First-principles data

Crystal & System & Theory & Remark & Result \\
\hline
Si(CH3)2* → SiCH3* + CH3* on Ni(111) & - & r2SCAN+rVV10//rev-vdW-DF2 & the same calculation in rev-vdW-DF2 missed its lab check & activation energy from the adsorbed reactant 0.54 eV \\
surface reaction SiClF3(a) → SiClF2(a) + F(a) on the Si termination of hexagonal MoSi2(10-11) & - & rev-vdW-DF2 & this method missed its lab check & activation energy from the adsorbed reactant 0.92 eV; TS energy vs. gas-phase reactant 0.64 eV \\
reaction Al(N(CH3)2)(acac)* → Al(N(CH3)2)* + acac* on Al-terminated RuAl(100) & acac: acetylacetonate & RPBE//rev-vdW-DF2 & - & activation energy from the adsorbed reactant 1.64 eV \\
CO* → C* + O* on CO-precovered Rh(111) (6.0 CO/nm²) & in-plane cell area 1.01 nm² & RPBE//rev-vdW-DF2 & - & activation energy from the adsorbed reactant 3.23 eV; reverse barrier referenced to the products adsorbed separately 1.57 eV; TS energy vs. gas-phase reactant 1.86 eV; ΔE_a,app (covered − clean), with gas-phase reference states 0.40 eV \\
the reaction CCO* → C2* + O* on Pt(111) & - & r2SCAN+rVV10//rev-vdW-DF2 & the same calculation in rev-vdW-DF2 missed its lab check & activation energy from the adsorbed reactant 3.76 eV \\
reaction Pt(CH2CHCH2)(CH2CHCH)* → Pt(CH2CHCH2)* + CH2CHCH* on Si-terminated PtSi(011) (axes b < a < c) & - & rev-vdW-DF2 & this method missed its lab check; the barrier may be far too high, as the path may not begin at the reactant's lowest pose; DFT didn't follow the whole path & activation energy from the adsorbed reactant 0.86 eV \\
elementary step CH3C(CH2)CH3* + * → CH3C(CH2)CH2* + H* on Mo(111) & - & optB88-vdW//rev-vdW-DF2 & the same calculation in rev-vdW-DF2 missed its lab check & activation energy from the adsorbed reactant 0.24 eV; TS energy vs. gas-phase reactant -1.08 eV \\
CH3C(O)CCHC(CCH)CH(C)CH2* → CH2CH(C)C(CCH)CHC* + CH3CO* on Ru(10-15) & - & rev-vdW-DF2 & this method missed its lab check & activation energy from the adsorbed reactant 0.65 eV \\
the reaction CH3CH(CH3)NH* → CH3CH(CH3)N* + H* on Si-terminated CoSi2(111) & - & rev-vdW-DF2 & this method missed its lab check & activation energy from the adsorbed reactant 1.49 eV \\
dissociation step *CH3NC(CH3)NCH2 → *CH3CNCH2 + *CH3N on the (111) facet of NiSi terminated by both Ni and Si & - & rev-vdW-DF2 & this method missed its lab check; the surface itself rearranges & activation energy from the adsorbed reactant 1.14 eV; TS energy vs. gas-phase reactant -2.13 eV \\
the reaction SiN* → N* + Si* on Al-terminated θ-CuAl2(001) & - & RPBE//rev-vdW-DF2 & the saddle has no imaginary mode on a rigid slab & activation energy from the adsorbed reactant 0.30 eV \\
reaction AlH2(Me-amd)* → AlH(Me-amd)* + H* on Al/Rh-terminated RhAl(110) & Me-amd: N,N'-dimethylacetamidinate & optB88-vdW//rev-vdW-DF2 & the same calculation in rev-vdW-DF2 missed its lab check & activation energy from the adsorbed reactant 0.06 eV; TS energy vs. gas-phase reactant -3.20 eV \\
SiBr2N(CH3)2(a) → N(CH3)2(a) + SiBr2(a) on the Si-terminated (111) surface of TiSi2 with the C54 structure & - & rev-vdW-DF2 & this method missed its lab check & activation energy from the adsorbed reactant 0.66 eV \\
step Co(CH3C(O)CHC(CH2)O)* → Co* + CH3C(O)CHC(CH2)O* on the (100) face of CoSi, Co/Si-terminated & - & optB88-vdW//rev-vdW-DF2 & the same calculation in rev-vdW-DF2 missed its lab check; DFT didn't follow the whole path & activation energy from the adsorbed reactant 1.21 eV \\
the reaction CH2CHCH* → C2H2* + CH2* on Si-terminated IrSi(011) (axes b < a < c) & - & rev-vdW-DF2 & this method missed its lab check & activation energy from the adsorbed reactant 1.49 eV \\
reaction CH3CH(CH3)NC(CH3)(O)NCH(CH3)CH3* → iPr-amd* + O* on Co(0001) & iPr-amd: N,N'-diisopropylacetamidinate & r2SCAN+rVV10//rev-vdW-DF2 & the same calculation in rev-vdW-DF2 missed its lab check & activation energy from the adsorbed reactant 0.55 eV \\